Calculations on fcc Ir Σ11 (113)[1-10] symmetric tilt grain boundary containing P solute (one solute atom per 0.86 nm²) with DFT-r2SCAN (remark: this method missed its lab check) yield an impurity segregation energy from substitutional solution in bulk iridium, energetically most favourable site (negative if bound) of -0.98 eV.